DFT (r2SCAN) run on polar orthorhombic (Pca21) HfO2 with Lu on 18.8% of the cation sites and compensating vacancies on 4.69% of the O sites, stress-free, one quasi-random Hf26Lu6O61 cell (remark: the polar phase is strongly distorted; a more distorted form of the stress-free polar phase is lower) finished: one third of the trace of the static dielectric tensor at fixed strain = 23.6, ε_aa(0) at fixed strain, a being the long axis = 20.2, static dielectric tensor component ε_22 at constant strain = 24.0, static dielectric constant along the polar c axis at fixed strain = 26.5
r2SCAN+rVV10 with PBEsol's Born charges and ε∞ run on rutile-type TiO2 with 1 Si substituted for Ti per 8 formula units, (110) film coherently strained to MoO2, space group Cm, ideal rutile axes with a ≤ b, single domain, constant strain, T = 0 K (remark: this method missed its lab check; for one orientation of the dopants; the cell is polar, so this may be a frozen ferroelectric's response; undoped rutile TiO2 comes out much too soft) finished: ⟨ε_s⟩ = 57.8, static relative permittivity along the film normal = 67.5, ε_s along a = 53.9, static κ along the b axis = 53.9, c-axis static κ = 65.5
DFT (PBEsol) run on Pca2₁ Hf0.5Zr0.5O2 with Sc on 12.5% and Nb on 12.5% of the cation sites, unstressed, disorder represented by a single Hf12Zr12Sc4Nb4O64 quasirandom cell finished: one third of the trace of the static dielectric tensor at fixed strain = 26.2, ε_aa(0) at fixed strain, a being the long axis = 23.1, static dielectric tensor component ε_22 at constant strain = 28.7, static dielectric constant along the polar c axis at fixed strain = 26.7
DFT (r2SCAN) run on polar orthorhombic (Pca21) Hf0.5Zr0.5O2 with Sr on 3.12% of the cation sites and compensating vacancies on 1.56% of the O sites, (111) film at +3% biaxial strain, one quasi-random Zr16Hf15SrO63 cell (remark: not checked against measurements) finished: one third of the trace of the static dielectric tensor at fixed strain = 30.5, film k value (static, out-of-plane, fixed strain) = 29.2, tr(ε_∞)/3 = 4.78, ε_aa(0) at fixed strain, a being the long axis = 22.7, static dielectric tensor component ε_22 at constant strain = 31.8, static dielectric constant along the polar c axis at fixed strain = 36.9
DFT (r2SCAN) run on HfO2:Ca (Pca2₁, 6.25% cation-site substitution, 3.12% of O sites vacant for charge balance), (001)-oriented film at +2% biaxial strain, single Hf30Ca2O62 special quasirandom structure (remark: not checked against measurements) finished: one third of the trace of the static dielectric tensor at fixed strain = 24.0, film k value (static, out-of-plane, fixed strain) = 25.4, tr(ε_∞)/3 = 4.56, ε_aa(0) at fixed strain, a being the long axis = 20.6, static dielectric tensor component ε_22 at constant strain = 26.1, static dielectric constant along the polar c axis at fixed strain = 25.4
r2SCAN+rVV10 with PBEsol's Born charges and ε∞ run on rutile TiO2 with 1 Sc for Ti and 1 Ta for Ti in 16 formula units, lowest arrangement found, stress-free, space group Fmm2, the ideal rutile cell's axes a ≤ b, single domain at 0 K and fixed strain (remark: this method missed its lab check; a very soft mode makes the permittivity uncertain along one axis; functionals disagree over twofold along one direction; functionals disagree on how polar it is; the cell is polar, so this may be a frozen ferroelectric's response; its symmetry isn't settled; undoped rutile TiO2 comes out much too soft) finished: ⟨ε_s⟩ = 1940, ε_s along a = 2510, static κ along the b axis = 2510, c-axis static κ = 790
DFT (PBEsol) run on tetragonal (P42/nmc) ZrO2 with Gd on 6.25% of the cation sites, Ce on 3.12% of the cation sites and compensating vacancies on 1.56% of the O sites, stress-free, one quasi-random Zr29Gd2CeO63 cell (remark: the same calculation in r2SCAN+rVV10 missed its lab check) finished: one third of the trace of the static dielectric tensor at fixed strain = 43.1, smallest principal value of ε_r^S (static) = 24.7, middle eigenvalue of the static dielectric tensor at fixed strain = 48.2, largest principal static dielectric constant at fixed strain = 56.4
r2SCAN+rVV10 run on monoclinic (P21/c) ZrO2 with Ga on 6.25% of the cation sites and compensating vacancies on 1.56% of the O sites, stress-free, one quasi-random Zr30Ga2O63 cell finished: one third of the trace of the static dielectric tensor at fixed strain = 19.4, smallest principal value of ε_r^S (static) = 16.3, middle eigenvalue of the static dielectric tensor at fixed strain = 20.1, largest principal static dielectric constant at fixed strain = 21.8
DFT (LDA) run on monoclinic P21/c Hf0.5Zr0.5O2 with 18.8% cation-site Er doping and 4.69% of O sites vacant for charge compensation, unstressed, disorder represented by a single Hf13Zr13Er6O61 quasirandom cell finished: one third of the trace of the static dielectric tensor at fixed strain = 17.4, smallest principal value of ε_r^S (static) = 15.5, middle eigenvalue of the static dielectric tensor at fixed strain = 17.9, largest principal static dielectric constant at fixed strain = 19.0
r2SCAN+rVV10 with PBEsol's Born charges and ε∞ run on anatase TiO2 with 1 V for Ti and 1 N for O in 8 formula units, lowest arrangement found, stress-free, space group Cm, the ideal anatase cell's axes a ≤ b, single domain at 0 K and fixed strain (remark: this method missed its lab check) finished: ⟨ε_s⟩ = 45.0, ε_s along a = 52.3, static κ along the b axis = 53.8, c-axis static κ = 28.9
DFT (r2SCAN) run on HfO2:Nb,N (P21/c monoclinic) with 3.12% cation-site Nb and 1.56% anion-site N, unstressed, disorder represented by a single Hf31NbO63N quasirandom cell finished: one third of the trace of the static dielectric tensor at fixed strain = 18.2, smallest principal value of ε_r^S (static) = 14.7, middle eigenvalue of the static dielectric tensor at fixed strain = 19.1, largest principal static dielectric constant at fixed strain = 20.7
r2SCAN+rVV10 run on Hf0.5Zr0.5O2, tetragonal, S.G. P42/nmc, 12.5% of cation sites occupied by Ce, epitaxially strained to the (001) plane of the polar phase at -2% biaxial strain, in its own lowest-energy orientation, single Hf14Zr14Ce4O64 SQS (remark: this method missed its lab check) finished: one third of the trace of the static dielectric tensor at fixed strain = 51.8, static relative permittivity perpendicular to the film (constant strain, fourfold axis normal to the film) = 20.6, smallest principal value of ε_r^S (static) = 20.6, middle eigenvalue of the static dielectric tensor at fixed strain = 57.1, largest principal static dielectric constant at fixed strain = 77.8
DFT (PBEsol) run on polar orthorhombic (Pca21) HfO2 with Al on 6.25% of the cation sites and compensating vacancies on 1.56% of the O sites, (001) film at 0% biaxial strain, one quasi-random Hf30Al2O63 cell (remark: not checked against measurements) finished: one third of the trace of the static dielectric tensor at fixed strain = 24.3, film k value (static, out-of-plane, fixed strain) = 27.5, tr(ε_∞)/3 = 5.03, ε_aa(0) at fixed strain, a being the long axis = 20.5, static dielectric tensor component ε_22 at constant strain = 24.9, static dielectric constant along the polar c axis at fixed strain = 27.5
DFT (PBEsol) run on Ruddlesden-Popper form of Sr3Ti2O7, (001) film at +2% biaxial strain, space group Cmc21, the ideal Ruddlesden-Popper cell's axes a ≤ b, single domain at 0 K and fixed strain (remark: the same calculation in r2SCAN+rVV10 missed its lab check; functionals give different space groups; the cell is polar, so this may be a frozen ferroelectric's response) finished: ⟨ε_s⟩ = 71.7, static relative permittivity along the film normal = 24.3, ε_s along a = 95.4, static κ along the b axis = 95.4, c-axis static κ = 24.3
DFT (LDA) run on rutile-structured TiO2, (100) film strained 50% of the way to the lattice of IrO2, space group P42nm, the ideal rutile cell's axes, single domain at 0 K and fixed strain (remark: the same calculation in r2SCAN+rVV10 missed its lab check; functionals give different space groups; the cell is polar, so this may be a frozen ferroelectric's response; undoped rutile TiO2 comes out much too soft) finished: ⟨ε_s⟩ = 173, static relative permittivity along the film normal = 165, ε_s along a = 165, static κ along the b axis = 161, c-axis static κ = 192
DFT (LDA) run on Ce-doped polar orthorhombic Hf0.5Zr0.5O2 (Pca2₁) with Ce on 6.25% of cation sites, (001)-oriented film at -3% biaxial strain, single Hf15Zr15Ce2O64 special quasirandom structure (remark: not checked against measurements) finished: one third of the trace of the static dielectric tensor at fixed strain = 22.4, film k value (static, out-of-plane, fixed strain) = 24.5, tr(ε_∞)/3 = 5.52, ε_aa(0) at fixed strain, a being the long axis = 19.4, static dielectric tensor component ε_22 at constant strain = 23.4, static dielectric constant along the polar c axis at fixed strain = 24.5